Simulation summary

formula; symmetry; method; formation energy per atom [eV/atom]
Cs20Li2Cu8GeNb8MoTe40; C2; DFT-r2SCAN; -0.84
Ba₃AuI₅; Pnma, no. 62; r2SCAN+rVV10; -1.83
NiMnFeSb2(PO4)6; P1; r2SCAN+U; -2.13
SrTi3O7; I-4m2; DFT-r2SCAN; -3.33
CsLiTiAs₂; I-4m2, no. 119; r2SCAN+rVV10; -0.85
ordered Ba₀.₂Sr₀.₈O; P6₃/mmc, no. 194; r2SCAN+rVV10; -2.99
CsNi₂Ge₂; I4/mmm, no. 139; DFT-r2SCAN; -0.16
SrTa2O6; P-31m; DFT-r2SCAN; -3.26
Ag7PdF4; P-3m1; DFT-r2SCAN; -0.82
Sr₂₉La₂O₃₂; C2/m, no. 12; DFT-r2SCAN; -3.01
ZrIrSb; F-43m, no. 216; DFT-r2SCAN; -1.11
ZrTa₅C₆; C2/m, no. 12; DFT-r2SCAN; -0.76
AgBe₂AlO₄; P-3m1, no. 164; r2SCAN+rVV10; -2.61
Ni₁₆Ge₁₄BAs; Pm, no. 6; DFT-r2SCAN; -0.23
Ga₆Te₅Se; Cmc2₁, no. 36; r2SCAN+rVV10; -0.45
LiAgSiS3; P21/c; r2SCAN+rVV10; -0.83